oxygen atom at a regular site near the amorphous Al₂O₃/amorphous InGaZnO₄ interface, 2.0 Å into the amorphous Al2O3 from interface 2, total charge +1, reaction: O-H → H on another O, sought towards the channel's middle
functional: HISS
remark: one path at one site in one model; not checked against measurements
Ea (forward): 0.47 eV
reverse activation energy: 0.27 eV
reaction energy: 0.20 eV

an O vacancy near the interface of SiO2 on Si0.75Ge0.25(001) strained to Si, 2.0 Å into the amorphous SiO2 from interface 1, total charge 0, reaction: Si-Si + H2O → Si-OH + H-Si
functional: RPBE
remark: one path at one site in one model; not checked against measurements
Ea (forward): 1.13 eV
reverse activation energy: 1.86 eV
reaction energy: -0.73 eV

a Si dangling bond (backed by three C) near the interface of SiO2 on the polar faces of 4H-SiC (model 3), 0.6 Å into the 4H-SiC from interface 1, the Si face, (0001), of 4H-SiC against SiO2, total charge 0, reaction: Si• + H2 → Si-H + H
functional: HSE06 hybrid DFT
remark: one path at one site in one model; the released atom ends up bonded, not free; the reactants have a lower arrangement; this method missed its lab check
Ea (forward): 0.42 eV
reaction energy: -1.79 eV

oxygen vacancy near the a-Al₂O₃/a-InGaZn₄O₇ interface, 0.2 Å into the amorphous InGaZn4O7 from interface 2, total charge 0, reaction: the O vacancy + H2 → 2 H on its cations
functional: RPBE
remark: one path at one site in one model; not checked against measurements
Ea (forward): 0.80 eV
reverse activation energy: 0.93 eV
reaction energy: -0.13 eV

a Si dangling bond (backed by two Si and one O) near the interface of HfO2/SiO2 on Si(001) (model 2), 0.5 Å into the Si from interface 4, the lower (001) face of Si against SiO2, total charge 0, reaction: Si• + H2 → Si-H + H
functional: LC-ωPBE
remark: one path at one site in one model; the released atom ends up bonded, not free; the same calculation in HSE06 missed its lab check
Ea (forward): 1.16 eV
reverse activation energy: 1.48 eV
reaction energy: -0.31 eV

Ga3≡N• dangling bond near the SiO₂/polar GaN interfaces, 0.9 Å into the GaN from interface 2, the N face, (000-1), of GaN against SiO2, total charge 0, reaction: N• + H2 → N-H + H
functional: HISS
remark: one path at one site in one model; a higher saddle may be missing; not checked against measurements
Ea (forward): 1.04 eV
reverse activation energy: 1.52 eV

Ga3≡N• dangling bond near the Si₃N₄/polar GaN interfaces, 1.0 Å into the GaN from interface 2, the N face, (000-1), of GaN against Si3N4, total charge 0, reaction: among the atoms of N• + H2, a step that breaks N-Si and forms N-H and Si-N
functional: HISS
remark: one path at one site in one model; a more direct path may be much lower; the dangling bond's spin starts on another atom; not checked against measurements
Ea (forward): 1.08 eV

oxygen vacancy (V_O) close to the interface between amorphous SiO₂ and amorphous InGaZnO₄ (model 2), 5.4 Å into the amorphous SiO2 from interface 1, total charge 0, reaction: Si-Si + H2S → Si-SH + H-Si
functional: r²SCAN+rVV10
remark: one path at one site in one model; an end point may not be fully relaxed; more than one step, with one saddle converged; the path dips below its start; not checked against measurements
Ea (forward): 2.04 eV

N dangling bond (backed by two Si) near the interface of Si₃N₄ on Si(001), 0.1 Å into the amorphous Si3N4 from interface 1, total charge +1, reaction: N-H → bare N + H in a nearby bond
functional: HISS
remark: one path at one site in one model; a carrier stays in the bands, so the reacting atoms have another charge; not checked against measurements
Ea (forward): 2.76 eV
reverse activation energy: 0.95 eV
reaction energy: 1.81 eV

regular Si-O bond near the a-La₂O₃/a-SiO₂ interface, 2.7 Å into the amorphous SiO2 from interface 1, total charge 0, reaction: Si-O + H2O → Si-OH + H-O
functional: r2SCAN meta-GGA
remark: one path at one site in one model; more than one step, with one saddle converged; not checked against measurements
Ea (forward): 0.10 eV
reverse activation energy: 1.69 eV

Si DB (back bonds: 2 Ge, 1 O) near the HfO₂/SiO₂/Si₀.₇₅Ge₀.₂₅(001) interface (Si₀.₇₅Ge₀.₂₅ pseudomorphic to Si), 0.4 Å into the Si0.75Ge0.25 from interface 4, the lower (001) face of Si0.75Ge0.25 against SiO2, total charge 0, reaction: among the atoms of Si• + H2S, a step that breaks Hf-S and forms Si-S and Hf-H
functional: HISS
remark: one path at one site in one model; a more direct path may be much lower; not checked against measurements
Ea (forward): 0.76 eV
reverse activation energy: 0.21 eV

regular Si-Si bond near the Si₄O₅N₂/Si(001) interface, 1.0 Å into the Si from interface 1, total charge 0, reaction: Si-Si + HF → Si-F + H-Si
functional: r²SCAN+rVV10
remark: one path at one site in one model; not checked against measurements
Ea (forward): 1.32 eV
reverse activation energy: 1.86 eV
reaction energy: -0.54 eV

dangling bond of N3≡Si• type near the Si₃N₄ interface with both polar faces of Al₀.₂₅Ga₀.₇₅N, 5.1 Å into the amorphous Si3N4 from interface 2, the N face, (000-1), of Al0.25Ga0.75N against Si3N4, total charge 0, reaction: Si• + HF → Si-F + H
functional: HSE06 hybrid DFT
remark: one path at one site in one model; the start was held apart, and is no minimum; a higher saddle may be missing; more than one step, with one saddle converged; the path dips below its start; not checked against measurements
Ea (forward): 0.34 eV

a regular Hf-O bond near the interface of amorphous HfO2 on amorphous InGa3Zn2O8, 1.7 Å into the amorphous HfO2 from interface 1, total charge 0, reaction: Hf-O + H2 → Hf-H + H-O
functional: r2SCAN meta-GGA
remark: one path at one site in one model; not checked against measurements
Ea (forward): 1.32 eV
reverse activation energy: 0.65 eV
reaction energy: 0.66 eV

a Ge dangling bond (backed by two Ge and one Si) near the interface of SiO2 on relaxed Si0.25Ge0.75(001), 0.5 Å into the Si0.25Ge0.75 from interface 2, total charge +1, reaction: Ge-H + H on an anion → bare Ge + H2
functional: HSE06 hybrid DFT
remark: one path at one site in one model; this method missed its lab check
Ea (forward): 0.44 eV
reverse activation energy: 0.26 eV
reaction energy: 0.18 eV

Si3≡Si• dangling bond near the HfO₂/Si(001) interface, 0.7 Å into the Si from interface 2, the lower (001) face of Si against HfO2, total charge 0, reaction: Si-H → bare Si + H in a nearby bond
functional: HSE06 hybrid DFT
remark: one path at one site in one model; this method missed its lab check
Ea (forward): 1.89 eV

O vacancy near the interface of amorphous Al₂O₃ on bixbyite In₂O₃(001), 0.0 Å into the amorphous Al2O3 from interface 2, total charge 0, reaction: the O vacancy + H2 → 2 H on its cations
functional: HISS
remark: one path at one site in one model; not checked against measurements
Ea (forward): 0.41 eV
reverse activation energy: 0.83 eV
reaction energy: -0.42 eV

SiO₂ on Si(110), Si dangling bond (backed by three Si, a centre of the Pb family) near the interface, 0.7 Å into the Si from interface 2, total charge 0, reaction: Si• + HF → Si-F + H
functional: HSE06 hybrid DFT
remark: one path at one site in one model; the released atom ends up bonded, not free; an end point may not be fully relaxed; more than one step, with one saddle converged; the path dips below its start; not checked against measurements
Ea (forward): 0.78 eV

threefold-coordinated C atom with one dangling bond and three Si neighbours, near the interface between Al₂O₃ and 4H-SiC(0001), 0.9 Å into the 4H-SiC from interface 2, the C face, (000-1), of 4H-SiC against Al2O3, total charge +1, reaction: among the atoms of C-H + H in a bond of the channel, a step that breaks C-Si, C-H and Al-H and forms C-H and C-Al
functional: r2SCAN meta-GGA
remark: one path at one site in one model; a more direct path may be much lower; the reactants have a lower arrangement; the same calculation in HSE06 missed its lab check
Ea (forward): 1.56 eV

a Ge dangling bond (backed by three O) near the interface of nitrided GeO2 on Ge(001), 5.1 Å into the amorphous GeO2 from interface 1, total charge 0, reaction: Ge• + H2 → Ge-H + H
functional: RPBE
remark: one path at one site in one model; a doubtful saddle; no saddle lies above both ends; not checked against measurements
Ea (forward): 1.21 eV

regular Al-O bond near the interface of Al2O3 on Ge(001), 0.9 Å into the amorphous Al2O3 from interface 1, the upper (001) face of Ge against Al2O3, total charge 0, reaction: Al-O + H2 → Al-H + H-O
functional: r²SCAN+rVV10
remark: one path at one site in one model; not checked against measurements
Ea (forward): 2.30 eV

a regular Ga-O bond near the interface of amorphous SiO2 on β-Ga2O3(010), 1.5 Å into the β-Ga2O3 from interface 1, total charge 0, reaction: Ga-O + H2 → Ga-H + H-O
functional: r²SCAN+rVV10
remark: one path at one site in one model; not checked against measurements
Ea (forward): 1.28 eV
reverse activation energy: 0.71 eV
reaction energy: 0.57 eV

As_2O≡Ga• centre near the interface of Al₂O₃ on Ga-terminated GaAs(001), 0.8 Å into the GaAs from interface 1, the upper cation-terminated (001) face of GaAs against Al2O3, total charge 0, reaction: Ga-H → bare Ga + H in a nearby bond
functional: r2SCAN meta-GGA
remark: one path at one site in one model; the bonds that change differ from those named; a higher saddle may be missing; not checked against measurements
Ea (forward): 2.15 eV
reverse activation energy: 0.69 eV

an As dangling bond (backed by one Al, one Ga and one In) near the interface of Al2O3 on As-terminated In0.5Ga0.5As(001), 1.1 Å into the In0.5Ga0.5As from interface 1, the upper As-terminated (001) face of In0.5Ga0.5As against Al2O3, total charge 0, reaction: As• + H2 → As-H + H
functional: HISS
remark: one path at one site in one model; the released atom ends up bonded, not free; more than one step, with one saddle converged; not checked against measurements
Ea (forward): 0.91 eV
reverse activation energy: 1.29 eV

regular Si-O bond near the interface of orthorhombic Hf0.5Zr0.5O2(100) on amorphous SiO2, 0.6 Å into the amorphous SiO2 from interface 1, total charge 0, reaction: among the atoms of Si-O + HF, a step that breaks Hf-O, Hf-O, Si-O, Si-F and O-H and forms Hf-O, Hf-O, Si-F, Si-O and O-H
functional: HSE06 hybrid DFT
remark: one path at one site in one model; a more direct path may be much lower; may include a change elsewhere in the stack; more than one step, with one saddle converged; not checked against measurements
Ea (forward): 2.12 eV
reverse activation energy: 0.18 eV

regular Al-O bond near the a-Al₂O₃/a-In₃GaZn₂O₈ interface, 2.8 Å into the amorphous Al2O3 from interface 2, total charge 0, reaction: among the atoms of Al-O + HF, a step that breaks O-Al, Al-O, Al-O and O-H and forms Al-O, Al-O and O-H
functional: r2SCAN meta-GGA
remark: one path at one site in one model; a more direct path may be much lower; an end point may not be fully relaxed; more than one step, with one saddle converged; not checked against measurements
Ea (forward): 0.55 eV
reverse activation energy: 0.96 eV

regular Al-O bond near the a-Al₂O₃/a-InGa₃Zn₂O₈ interface, 0.8 Å into the amorphous Al2O3 from interface 2, total charge 0, reaction: Al-O + H2 → Al-H + H-O
functional: r2SCAN meta-GGA
remark: one path at one site in one model; not checked against measurements
Ea (forward): 0.28 eV
reverse activation energy: 0.14 eV
reaction energy: 0.14 eV

oxygen vacancy near the a-HfO₂/a-SiO₂ interface, 2.7 Å into the amorphous HfO2 from interface 1, total charge +2, reaction: H in the O vacancy + H on a nearby anion → the vacancy + H2
functional: HISS
remark: one path at one site in one model; not checked against measurements
Ea (forward): 1.42 eV
reverse activation energy: 0.28 eV
reaction energy: 1.14 eV

an O vacancy near the interface of amorphous HfO2 on amorphous In2O3, 1.0 Å into the amorphous HfO2 from interface 1, total charge 0, reaction: the O vacancy + H2 → 2 H on its cations
functional: RPBE
remark: one path at one site in one model; an end point may not be fully relaxed; may include a change elsewhere in the stack; more than one step, with one saddle converged; not checked against measurements
Ea (forward): 0.10 eV

oxygen vacancy near the a-HfO₂/a-InGaZnO₄ interface, 0.1 Å into the amorphous InGaZnO4 from interface 2, total charge +2, reaction: H in the O vacancy + H on a nearby anion → the vacancy + H2
functional: HISS
remark: one path at one site in one model; the reactants have a lower arrangement; not checked against measurements
Ea (forward): 0.78 eV
reaction energy: 0.63 eV

regular Al-O bond near the interface of Al2O3 on GaN(0001), 1.6 Å into the amorphous Al2O3 from interface 1, the Ga face, (0001), of GaN against Al2O3, total charge 0, reaction: Al-O + H2O → Al-OH + H-O
functional: HSE06 hybrid DFT
remark: one path at one site in one model; the bonds that change differ from those named; more than one step, with one saddle converged; not checked against measurements
Ea (forward): 1.07 eV
reverse activation energy: 0.56 eV

Si3≡Si• dangling bond near the Al₂O₃/Si(001) interface, 0.5 Å into the Si from interface 2, the lower (001) face of Si against Al2O3, total charge 0, reaction: Si-H → bare Si + H in a nearby bond
functional: RPBE
remark: one path at one site in one model; the same calculation in HSE06 missed its lab check
Ea (forward): 2.21 eV
reverse activation energy: 0.58 eV
reaction energy: 1.64 eV